First-principles data

| Formula | Space group | Case | Method | Remark | Result |
|---|---|---|---|---|---|
| CrZnSF5 | P1 | neutral interstitial O atom (O_i), supercell size: 32 atoms, reference: pure elements | r2SCAN+rVV10 | doubtful: it includes the strain energy of another functional's geometry | defect formation energy -2.2 eV |
| Ag8SbAsP | C2 | - | DFT-HSE06 | - | density of states within about 0.4 eV of the Fermi level 0.183 states/eV per atom |
| PbFCl-type gadolinium oxychloride | - | S dopant on a Cl site (S_Cl), substituted fraction x = 1/8 | SOGGA | - | net spin moment of the cell 57 μB; largest spin moment on one atom 6.788 μB |
| ZrAg2In(110) | Fm-3m | 4.7 Å slab | rev-vdW-DF2 | - | work function 4.3 eV |